## TiIrGe in Ima2
DFT (r2SCAN) results
net magnetic moment μ: 0.17 μ_B/atom